DFT results

Within DFT (PBE), orthorhombic IrNiSi2 (No. 26) is found to have a volume of 13 Å3/atom.
Within BLYP, P(C) (site 2 of 6) in trigonal SnSi5C6 (No. 156) (1/24 substitution) (remark: doubtful) is found to have a net spin magnetisation per cell of 0.250 μB and a maximum local spin moment of 0.008 μB.
Measurements on bulk PbF2 (phase not stated) find a band gap of 5.8 eV (300 K). A (001) slab of α-plumbous fluoride (No. 62) (t_film = 15.3 Å) was studied in DFT (PBEsol), where its computed band gap equals 4.2 eV.
Within HSE06@PBE, a sheet of rhombohedral B4N3P (No. 166) (number of layers: 2) is found to have an E_vac − E_CBM of 2.7 eV.
Neutral Va(Si) in rhombohedral strontium disilicide (No. 166) (36-atom simulation cell) was studied in vdW-DF-C09, where its DOS within ~0.4 eV of EF equals 0.308 states/eV per atom.
Within DFT (LDA), monoclinic Hf2ZrSSe5 (No. 8) (remark: doubtful: it includes the strain energy of another functional's geometry) is found to have a ΔEf of -1.4 eV atom⁻¹.
Neutral Va(Zn) in spinel zinc gallium oxide (No. 227) (28-atom simulation cell) was studied in DFT (PBEsol), where its net spin magnetisation per cell equals 2 μB and its maximum local spin moment equals 0.380 μB.
Measurements on MoO3 (Pnma) find a band gap of 3.1 eV (n-type). A sheet of alpha-molybdic anhydride (No. 62) (1 monolayer) was studied in HSE06@PBE, where its computed band gap equals 3.2 eV.